First-principles data

1. Hf3Se2 in I4/mmm, nanosheet, 1 layer thick: rVV10 (remark: doubtful) work function 4.08 eV
2. Zr5TiZn6 in Cmmm, neutral V_Zn defect (next to 1 Ti, 6 Zn and 7 Zr), 36-site supercell: DFT-PBEsol density of states within about 0.4 eV of the Fermi level 0.668 states/eV per atom
3. FePt4 in R-3m, (10-11) slab, 9.4-Å-thick slab: MS-PBEl density of states within about 0.2 eV of the Fermi level 1.159 states/eV per atom, spin polarisation near the Fermi level -6.46 %, largest spin moment on one atom 3.302 μB
4. PtAuAg2 in Pmm2: DFT-PBEsol volume 16.2 Å³/atom
5. Cd4Zn4Te3S5 in Cm: DFT (r2SCAN) hole mass (harmonic mean over directions) 0.419 m_e
6. Nb2VB6 in R-3m: DFT (r2SCAN) density 6.315 g/cm³, mean distance to the nearest neighbour 1.961 Å, lattice constant a 5.314 Å, lattice constant c 9.731 Å, mean distance from V to its 12 nearest neighbours 2.396 Å, mean distance from Nb to its 12 nearest neighbours 2.404 Å
7. SnGeSi4N8 in I-4, neutral Si_i defect, 56 atoms per supercell, pure elements as reference: revTPSS (remark: doubtful: it includes the strain energy of another functional's geometry) formation energy 5.32 eV
8. Hg3ZnS4 in P-43m, neutral S_i defect, 32 atoms per supercell, pure elements as reference: DFT (r2SCAN) formation energy 1.46 eV
9. ScCoH3 in Cmcm, neutral V_H defect (4-fold site), 40 atoms per supercell, pure elements as reference: DFT (r2SCAN) (remark: doubtful: it includes the strain energy of another functional's geometry) formation energy 0.79 eV
10. Ba4Bi2S in I4/mmm: PET-OMat-S (machine-learned potential) elastic constant C44 4.31 GPa, highest zone-centre vibration of the computed cell 264.8 cm⁻¹, Poisson's ratio (Hill average) 0.323
11. Pd20Te7 in R-3, Mo substituting for Pd (site 1 of 4), 1 in 20: DFT (r2SCAN) density of states within about 0.4 eV of the Fermi level 0.491 states/eV per atom
12. BaMgAu2Zn in C2: DFT (r2SCAN) mean distance from Zn to its 4 nearest neighbours 2.681 Å
13. MnIr3 in I4/mmm, neutral B interstitial, 32-atom cell: DFT (r2SCAN) density of states within about 0.4 eV of the Fermi level 0.799 states/eV per atom, spin polarisation near the Fermi level -1.62 %, net spin moment of the cell 1.239 μB, largest spin moment on one atom 3.509 μB
14. CaBi2O6 in P-31m, (11-20) surface, 5.5 Å film: hybrid DFT (HSE06) mean distance to the nearest neighbour 2.043 Å, distance between the film's outermost nuclei 4.698 Å, shortest distance between two atoms 1.943 Å
15. ThCr2Si2-type SrCo2Si2, (100) slab, 5.8-Å-thick slab: DFT (r2SCAN) surface energy 1.62 J/m2
16. Ba3FeC4 in P-1: HSE12 density of states within about 0.4 eV of the Fermi level 0.241 states/eV per atom, spin polarisation near the Fermi level -12.10 %, largest spin moment on one atom 2.353 μB
17. Co2Pt in Pnma, neutral Co-on-Pt antisite, 24-atom cell: DFT-PBEsol density of states within about 0.4 eV of the Fermi level 1.110 states/eV per atom, spin polarisation near the Fermi level -56.64 %, net spin moment of the cell 32.36 μB, largest spin moment on one atom 1.817 μB
18. tetragonal strontium titanate in I4/mcm, F_O defect (6-fold site), 1 of 24 replaced: DFT-PBEsol substitution energy -0.53 eV
19. Sr2MgPt2Sn3 in Cm: DFT (r2SCAN) lattice constant a 11.56 Å, lattice constant b 4.440 Å, lattice constant c 7.660 Å, density 7.989 g/cm³, mean distance to the nearest neighbour 2.858 Å, β of the conventional cell 91.05 °
20. BaSrMgS2I2 in I4mm: DFT (LDA) mean electron effective mass 0.44 m_e
21. CoMoAs2 in P63/mmc, (10-10) surface, 11.8 Å film: DFT-PBEsol surface energy 1.82 J/m2
22. Rb2MgMnF6 in P4/mmm, Zn_Mg defect, 1 of 4 replaced: DD-r2SCANH (remark: not the ground state) computed widest gap near the Fermi level 8.213 eV, computed gap between filled and empty levels 8.213 eV, net spin moment of the cell 20 μB, largest spin moment on one atom 4.496 μB
23. La4BiAsSe2 in P2/m: LAK (remark: doubtful: it includes the strain energy of another functional's geometry) formation energy -1.80 eV/atom
24. ScZr2InN in P4/mmm, neutral V_In defect, 30-site supercell: TM density of states within about 0.4 eV of the Fermi level 0.636 states/eV per atom